Formula & Symmetry & Case & Theory & Result \\
\hline
dolomite-type SrB2SnO6 & R-3 & In substituting for Sn, 1 in 4 & vdW-DF-cx & net spin moment of the cell 0.999 μB; largest spin moment on one atom 0.074 μB \\
TaVC$_2$ (tantalum vanadium carbide) & P4/mmm & (110) facet, 8.6 Å film & DFT (r2SCAN) & work function 3.73 eV \\
Li$_2$HCl & R$\bar{3}$m & (11$\bar{2}$0) facet, 15.0 Å film & DFT (r2SCAN) & ionization potential 5.76 eV \\
tetragonal BaPbO3 & I4/mcm & - & DFT-PBEsol & formation energy -1.79 eV/atom \\